Relaxed structures from a DFT study of La on Hf's site next to W on Hf's site in HfZrO4 (Pc); polar orthorhombic phase, Hf and Zr in alternate (001) planes

They can include metastable forms, forms that only their symmetry keeps from distorting, and reference structures, such as a clean host or a free molecule. Many lattices were held, and may come from another functional. Learned potentials proposed many of the starting structures, and made any amorphous part.

A supercell with the defect (22 Hf, 1 La, 96 O, 1 W and 24 Zr atoms, charge +1), relaxed in r2SCAN:
144
Lattice="-5.2731 -10.1022 5.0861 -5.25 5.0511 -10.1482 5.2808 -5.0511 -10.1641" pbc="T T T"
Zr -0.127 -1.225 -17.74
O -1.485 -4.933 -16.423
O -1.38 0.189 -16.443
O -0.733 -2.238 -15.959
W -2.387 -6.181 -15.228
Hf 0.241 -3.848 -15.215
Hf -2.447 -1.162 -15.224
O -3.692 -5.288 -14.05
O -1.171 -4.878 -13.997
O -3.821 -0.199 -13.953
O -1.194 0.196 -13.945
O -1.95 -7.176 -13.588
O -4.55 -2.936 -13.407
O 0.704 -2.882 -13.427
O -1.915 -2.168 -13.428
O -4.46 -7.887 -13.119
Zr -0.103 -6.223 -12.696
Zr 2.495 -3.858 -12.694
Zr -2.744 -3.84 -12.672
Zr -0.134 -1.16 -12.686
Zr -2.773 1.193 -12.669
Zr -2.756 -8.934 -12.633
Zr -5.447 -6.237 -12.622
O 3.744 -4.999 -11.477
O -4.025 -10.294 -11.374
O -1.377 -9.934 -11.408
O -4.02 -5.242 -11.434
O 1.189 -5.233 -11.403
O -1.398 -4.871 -11.428
O -4.021 -0.198 -11.399
O -1.38 0.202 -11.399
O -0.753 -7.283 -10.958
O -3.34 -2.859 -10.868
O 1.933 -2.846 -10.88
O -5.975 -2.211 -10.875
O -0.719 -2.197 -10.89
O -5.997 -7.235 -10.833
O -3.333 2.176 -10.83
O -3.299 -7.952 -10.738
Hf -2.453 -11.267 -10.158
Hf 0.181 -8.941 -10.193
Hf -5.073 -3.884 -10.162
Hf 0.188 -3.861 -10.157
Hf -2.433 -1.164 -10.152
Hf -5.083 -8.931 -10.14
Hf 2.782 -6.272 -10.141
Hf -2.442 -6.22 -10.148
Hf -5.073 1.166 -10.134
O -3.846 -10.3 -8.868
O -1.225 -9.881 -8.918
O 1.394 -5.26 -8.891
O -3.838 -5.237 -8.901
O -6.469 -4.86 -8.887
O -1.202 -4.85 -8.901
O -3.819 -0.212 -8.875
O -1.183 0.185 -8.888
O 3.945 -5.008 -8.783
O -6.443 0.165 -8.837
O -1.927 -12.281 -8.4
O 0.686 -7.935 -8.373
O 3.346 -7.314 -8.374
O 0.726 -2.872 -8.357
O -1.923 -2.173 -8.354
O -4.595 -7.927 -8.315
O -7.214 -7.196 -8.308
O -1.926 -7.182 -8.326
O -4.567 -2.891 -8.35
O -7.162 -2.186 -8.33
O -4.56 2.143 -8.326
Zr -0.176 -11.245 -7.679
Zr -8.015 -3.919 -7.68
Zr -2.797 -8.884 -7.635
Zr 2.445 -8.918 -7.633
Zr -5.407 -6.226 -7.597
Zr -0.148 -6.222 -7.615
Zr -2.771 -3.869 -7.621
Zr 2.474 -3.896 -7.62
Zr -5.376 -1.205 -7.614
Zr -0.14 -1.182 -7.613
Zr -2.769 1.186 -7.619
O -1.398 -9.763 -6.354
O -9.169 -5.282 -6.381
O -4.031 -10.27 -6.318
O 1.256 -10.303 -6.317
O -4.018 -5.227 -6.334
O 1.234 -5.233 -6.329
O -6.628 -4.762 -6.31
O -1.398 -4.842 -6.332
O -4.061 -0.159 -6.325
O -1.411 0.189 -6.326
O -0.808 -12.077 -5.952
O -3.365 -7.879 -5.792
O 1.895 -7.891 -5.819
O -5.985 -7.207 -5.777
O -0.697 -7.199 -5.764
O 1.905 -2.852 -5.81
O -3.39 -2.818 -5.827
O -8.433 -2.588 -5.805
O -0.725 -2.201 -5.804
O -3.355 2.21 -5.801
O -5.962 -2.07 -5.663
Hf -2.462 -11.207 -5.106
Hf -5.085 -8.9 -5.063
Hf 0.167 -8.902 -5.1
Hf -7.717 -6.2 -5.065
Hf -2.446 -6.217 -5.08
Hf -5.066 -3.878 -5.059
Hf 0.175 -3.875 -5.071
Hf -2.44 -1.177 -5.072
La 0.063 -13.887 -5.025
O -3.822 -10.271 -3.79
O -1.176 -9.93 -3.815
O -3.832 -5.221 -3.823
O -1.194 -4.872 -3.801
O -6.459 -4.844 -3.794
O -3.813 -0.185 -3.799
O -1.187 0.184 -3.806
O -9.035 -5.293 -3.697
O -1.854 -12.363 -3.377
O -4.555 -7.923 -3.259
O -7.176 -7.239 -3.261
O -1.931 -7.221 -3.267
O -4.573 -2.88 -3.253
O 0.7 -2.884 -3.269
O -1.925 -2.201 -3.3
Zr -2.789 -8.902 -2.518
Zr -5.42 -6.239 -2.533
Zr -0.144 -6.248 -2.538
Zr -2.77 -3.881 -2.534
Zr -0.152 -1.194 -2.517
O -4.058 -10.279 -1.251
O -4.031 -5.255 -1.261
O -1.427 -9.923 -1.242
O -1.4 -4.872 -1.237
O -3.355 -7.912 -0.684
O -5.988 -7.241 -0.705
O -3.383 -2.87 -0.736
O -0.72 -2.211 -0.706
Hf -2.488 -11.29 0.013
Hf -5.108 -8.925 0.015
Hf -2.444 -6.235 0.016
O -3.856 -10.287 1.238
O -3.847 -5.233 1.25
O -4.561 -7.938 1.872
